Computed values

Task: estimate the r2SCAN result for the Ho-Pd-Sn compound HoPdSn (space group Pnma).
Answer: median phonon energy weighted by contribution to the resistivity at 77 K 8.8 meV

Q: What does r2SCAN give for the Rh-Au-Zn compound RhAuZn2 (space group P4/mmm)?
A: The median phonon energy weighted by contribution to the resistivity at 77 K is 12 meV.

Q: What does r2SCAN give for Mo6AlGe (space group Pm-3)?
A: The median phonon energy weighted by contribution to the resistivity at 77 K is 21 meV.

Task: estimate the PBEsol + spin-orbit coupling result for the Ca-Mg-Au compound CaMg2Au4 (space group I4/mmm).
Answer: median phonon energy weighted by contribution to the resistivity at 77 K 7.4 meV

Task: estimate the r2SCAN result for the Y-Au-In compound Y2Au2In (space group P4/mbm).
Answer: median phonon energy weighted by contribution to the resistivity at 77 K 7.2 meV

Q: What does PBEsol + spin-orbit coupling give for the Hf-Pt-Al compound HfPtAl (space group P-62m)?
A: The median phonon energy weighted by contribution to the resistivity at 77 K is 6.5 meV.

Task: estimate the r2SCAN result for YSc6S8 (space group Fm-3m).
Answer: median phonon energy weighted by contribution to the resistivity at 77 K 17 meV

Q: What does PBEsol + spin-orbit coupling give for NaCl-type cadmium telluride?
A: The median phonon energy weighted by contribution to the resistivity at 77 K is 5.5 meV.